Simulation summary

compound	space group	system	method	remark	result
Ti3MoAl2(10-10) surface	P-3m1	15.4 Å film	HSE06	-	calculated band gap 0.0 eV
molybdenum diphosphide (MoP2)	Cmc2_1	(100) surface plane, 9.4 Å film	HSE06	-	work function 4.2 eV
Hf5TaC6	C2/m	-	PBEsol	-	lowest optical phonon at the zone centre (negative if imaginary) 133.1 cm⁻¹
La8Ir5Ni	I-4	neutral iridium monovacancy (V_Ir) (site 1 of 2), 28-atom cell	r2SCAN	-	mean outward shift of the defect site's first shell of neighbours 0.018 Å; largest shift of a host atom 0.120 Å
Lu2Hf4C3N3	P2/m	-	PBEsol	-	energy of formation -1.5 eV per atom
ScAlAs2S8	P-4	-	MVS	doubtful	hole mass (harmonic mean over directions) 5.660 m_e
BaAuSn(11-20) surface	P-6m2	9.8 Å film	SG4	doubtful: it includes the strain energy of another functional's geometry	surface energy 0.8 J/m²
ordered In0.4Al0.6N	I-4m2	phosphorus substitutional on nitrogen (P_N) (site 3 of 3), 1 in 25	B3PW91	-	calculated widest gap near the Fermi level 2.509 eV; calculated gap between filled and empty levels 2.509 eV
Cu3Ag2Cd	Cmmm	-	r2SCAN	-	energy of formation 0.1 eV per atom
Ti2TeSe6	C2/m	free-standing 2D crystal, 2 layers	LDA	-	electron affinity 5.5 eV
PtPd3Te8	C2/m	neutral platinum antisite on the palladium site (Pt_Pd) (site 1 of 2), 36-atom cell	HISS	-	density of states within about 0.4 eV of the Fermi level 0.327 states/eV per atom
Sr2MgBi2(110) surface	Cmc2_1	14.1 Å film	HSE06	-	calculated smallest direct gap 0.837 eV
GdOs2Si2	I4/mmm	-	HSE06	-	net moment 1.5 μB per atom
ScPtNiSn(110) surface	F-43m	9.0 Å film	r2SCAN	-	calculated band gap 0.0 eV
Ag4Te11SI4	P1	close pair	HSE06	-	calculated widest gap near the Fermi level 1.913 eV; calculated gap between filled and empty levels 1.913 eV
Sr2CaZn3Sn4	C222	lanthanum substitutional on strontium (La_Sr), 1 in 6	PBEsol	-	substitution energy -0.2 eV
VSn3S4Se4	P2/m	-	rVV10	-	density of states within about 0.4 eV of the Fermi level 0.416 states/eV per atom; spin polarisation near the Fermi level 32.21 %; largest spin moment on one atom 0.736 μB
ordered Ga0.75Al0.25As	Pmm2	germanium substitutional on gallium (Ge_Ga) (site 2 of 2), 1 in 12	LDA	doubtful	substitution energy 1.5 eV
V2Mo	I4/mmm	(110) surface, 8.5 Å film	mBEEF	doubtful: it includes the strain energy of another functional's geometry	surface energy 2.7 J/m²
HfPdIn(10-10) surface	P-62m	13.1 Å film	r²SCAN+SOC	doubtful: it includes the strain energy of another functional's geometry	surface energy 1.8 J/m²
CsTiO6I(11-20) surface	P312	7.8 Å film	HSE06	-	electron affinity 4.7 eV
magnesium orthogermanate (Mg2GeO4)	Pbam	-	TASK	-	mean electron mass 0.40 electron masses
ZrTaC2	Pmmn	-	MACE-MPA-0 (machine-learned potential)	-	volume 12 Å³ per atom
Sc10Ge3As3	P-62m	-	r2SCAN	-	density of states within about 0.4 eV of the Fermi level 0.670 states/eV per atom
Ti6CN2O3	C2/m	(100) surface, 19.1 Å film	r²SCAN+D3(BJ)-ATM	-	work function 2.2 eV
K3OBr	P4/mbm	(100) surface, 10.9 Å film	r²SCAN+D3(BJ)-ATM	-	calculated smallest direct gap 0.885 eV
L12 TiRh3(111) surface	-	8.8 Å film	LDA	-	density of states within about 0.2 eV of the Fermi level 1.038 states/eV per atom
Al3BNP3	Cm	-	r2SCAN	-	volume 16 Å³ per atom
Ir2PtNiAl4	P4mm	neutral nickel antisite on the iridium site (Ni_Ir) (8-fold site), 32-atom cell	r²SCAN+rVV10	-	density of states within about 0.4 eV of the Fermi level 0.296 states/eV per atom
ordered Zr0.75Ti0.25As	P3m1	neutral zirconium monovacancy (V_Zr) (site 3 of 3), 32-atom cell, from the pure elements	PBEsol	-	defect formation energy 3.3 eV
Cu2MnSiS4	Pmn2_1	tellurium substitutional on sulfur (Te_S) (site 2 of 3), 1 in 16	PBEsol+DMFT	-	largest lasting moment of a d shell in the paramagnet 4.779 μB; largest instantaneous moment of a d shell 4.803 μB
ordered In0.8Ga0.2As0.4Sb0.6(100) surface	Imm2	4.4 Å film	mTASK	-	electron affinity 3.3 eV